Calculated properties

r²SCAN+rVV10 predicts that Ba4Se3S (space group R-3m) has a bulk modulus of 42 GPa.
r2SCAN meta-GGA gives MgMnPd6 (space group I4mm, #107) a bulk modulus of 151 GPa.
r2SCAN meta-GGA predicts that LaPt2 (space group Cmcm, #63) has a bulk modulus of 131 GPa.
r2SCAN meta-GGA predicts that YAgAu2Zn2 (space group P-3m1, #164) has a bulk modulus of 102 GPa.
r²SCAN+rVV10 gives PtGeS3 (space group C2/m) a bulk modulus of 31 GPa.
r2SCAN meta-GGA gives MgPd4In (space group Cmmm, #65) a bulk modulus of 139 GPa.
r2SCAN meta-GGA gives Cs3BiV2O8 (space group P-3m1, #164) a bulk modulus of 47 GPa.
r2SCAN meta-GGA predicts that BaZn2Al4 (space group Cmmm) has a bulk modulus of 56 GPa.
r2SCAN meta-GGA gives InZr4S8 (space group F-43m, #216) a bulk modulus of 50 GPa.
r2SCAN meta-GGA predicts that ThVB4 (space group Cmmm, #65) has a bulk modulus of 210 GPa.
r2SCAN meta-GGA gives HgZrF6 (space group Fm-3m, #225) a bulk modulus of 71 GPa.
r2SCAN meta-GGA gives Hf2RhAg3 (space group P4mm, #99) a bulk modulus of 145 GPa.
r²SCAN+rVV10 predicts that PaOICl (space group R3m) has a bulk modulus of 47 GPa.
r²SCAN+rVV10 gives C12H30N2O14 (space group P-1, #2) a bulk modulus of 12 GPa.
r2SCAN meta-GGA predicts that NbCuGa2 (space group P4/mmm, #123) has a bulk modulus of 152 GPa.
r²SCAN+U predicts that CrTi6O12 (space group P-1, #2) has a bulk modulus of 208 GPa.
r2SCAN meta-GGA gives LuScO2 (space group R-3m, #166) a bulk modulus of 131 GPa.
r2SCAN meta-GGA gives Sc2RhGa (space group P4/mmm) a bulk modulus of 110 GPa.
r2SCAN meta-GGA predicts that Y10NiCd3 (space group P63/mmc) has a bulk modulus of 53 GPa.
r2SCAN meta-GGA predicts that Ca2MgAg3Sn4 (space group P-4m2, #115) has a bulk modulus of 58 GPa.
r2SCAN meta-GGA predicts that Nb3Ru (space group Pm-3n, #223) has a bulk modulus of 219 GPa.
r2SCAN meta-GGA gives VNiIrGa (space group I-4m2, #119) a bulk modulus of 232 GPa.
r2SCAN meta-GGA predicts that ZrV2B2 (space group I4/mmm, #139) has a bulk modulus of 217 GPa.
r2SCAN meta-GGA predicts that Fe3PtAl4 (space group P4/mmm, #123) has a bulk modulus of 138 GPa.